Calculated properties

* Mg2CrO4 [C2/c]: r2SCAN + SOC Cr orbital moment for magnetization along [1 0 0.30] -0.033 μB
* AsTeSe3 [P21/m], hole transport: r2SCAN + SOC (remark: The undoped crystal's own electrons and holes change the coefficient by 10 μV/K or more up to 10²¹ per cm³ at 300 K, up to 10²¹ at 600 K and up to 10²¹ at 900 K, and the second set's often at heavier doping and lower temperature too. Those values hang on the overlap, and on giving electrons and holes the same relaxation time. r2SCAN can close a real gap. HSE06 gives these bands no gap) thermopower S with 1e+18 carriers/cm³ at room temperature 2 uV/K, thermopower S with 1e+19 carriers/cm³ at room temperature 2 uV/K
* SnAuTlS3 [P21/m], Au-197 Mossbauer data: r2SCAN+rVV10 Au quadrupole splitting -5.13 mm/s, EFG Vzz (Au) -48.4 ×10²¹ V/m², EFG asymmetry (Au) 0.03
* MnBa2P2 [Ibam]: r2SCAN + SOC Mn orbital moment for magnetization along [1 −0.06 0] 0.005 μB, Mn orbital moment for magnetization along [0.22 1 0] 0.004 μB
* Cu2FeScO4 [P-3m1]: r2SCAN + SOC Fe orbital moment for magnetization along [0.08 0.15 1] 0.025 μB, Fe orbital moment for magnetization along [0.50 1 −0.01] 0.018 μB
* 4H-SiC [P63mc], Al on Si's site next to B on C's site: HSE06 net spin magnetic moment ms at defect charge +4 0 μB, net spin magnetic moment ms at defect charge 0 0 μB, net spin magnetic moment ms at defect charge -1 1 μB, net spin magnetic moment ms at defect charge -2 0 μB
* SnCoEr [Pnma]: r2SCAN Néel temperature TN with the 4f magnetic moments neglected 219 K, θCW without 4f moments -96 K
* NiCoY2C [P4/mmm]: r2SCAN + SOC magneto-crystalline anisotropy energy density K_MCA -0.11 MJ/m³, magnetic anisotropy energy (MAE) -0.057 meV per magnetic atom
* HfMgN2 [I41/amd], O_{N}, Δμ at the growth limit of lowest defect ΔHf: r2SCAN with HSE06 band edges (remark: further charges may be stable) energy of defect formation with the Fermi level at the gap centre -0.49 eV
* SnMnTi [P63/mmc]: r2SCAN + SOC orbital moment μL of Mn for spins parallel to the c axis 0.022 μB, orbital contribution to the Ti magnetic moment with spins oriented along the a axis -0.025 μB, orbital contribution to the Mn magnetic moment with spins oriented along the a axis 0.020 μB
* SiGe (110) on a CuGaSe2 (110) substrate: r2SCAN+rVV10 with HSE06 band edges (remark: not checked against measurements) conduction-band edge of SiGe above that of CuGaSe2 0.30 eV
* Np3S5 [Pnma]: r2SCAN avg. Bader charge (Np) 1.95 e, avg. Bader charge (S) -1.17 e
* Fe4Zr3Ge2 [P-62m]: r2SCAN + SOC orbital moment μL of Zr for spins parallel to the c axis -0.010 μB, m_orb(Zr) for M ∥ [210] -0.008 μB
* MnZnBaSe3 [Cmcm]: r2SCAN+rVV10 Néel transition temperature 34 K
* CuLa3O2S3 [Pnma], r2SCAN-optimized structure: G₀W₀@r2SCAN calculated Eg^dir 2.06 eV
* FeSrF6 [P-1]: r2SCAN + SOC Fe orbital moment for magnetization along [−0.49 0.93 1] -0.005 μB, Fe orbital moment for magnetization along [1 −0.23 0.85] 0.004 μB
* HgIr2O6 [C2/m]: r2SCAN + SOC Ir orbital moment for magnetization along [0.63 0 1] 0.053 μB
* IrLi2O3 [P-1]: r2SCAN shifted to the HSE06 gap calculated offset of the absorption onset above the band gap 0.03 eV, direct absorption onset at α = 10 μm⁻¹ 2.08 eV, direct contribution to the absorption coefficient at 589 nm 13 per μm, ideal PCE at 0.5 μm absorber thickness (direct transitions only) 28.8 %
* C14H10O4N2 [P-1]: r2SCAN+rVV10 shifted to the HSE06 gap constringence 9.6
* La2MnAuN [P4/mmm]: r2SCAN + SOC magneto-crystalline anisotropy energy density K_MCA 0.51 MJ/m³, magnetic anisotropy energy (MAE) 0.34 meV per magnetic atom
* Ge3As2Te6 [R3m], hole transport: r2SCAN + SOC (remark: The undoped crystal's own electrons and holes change the coefficient by 10 μV/K or more up to 10²⁰ per cm³ at 300 K, up to 10²⁰ at 600 K and up to 10²⁰ at 900 K, and the second set's often at heavier doping and lower temperature too. Those values hang on the overlap, and on giving electrons and holes the same relaxation time. r2SCAN can close a real gap. HSE06 gives these bands no gap) thermopower S with 1e+21 carriers/cm³ at 900 K 51 uV/K
* a-Se-Sb-Ge (22 at.% Sb and 10 at.% Ge, balance Se): a learned potential average CN 2.480
* CuVO4 [Imma]: GW (G₀W₀@r2SCAN) calculated Eg^dir 1.68 eV, calculated energy gap including spin-orbit interaction 1.28 eV, calculated minimum direct band gap with spin-orbit coupling 1.68 eV
* SnIrHf6 [R-3]: r2SCAN abs(CQ) for Ir 231 MHz, highest Ir NQR frequency 116 MHz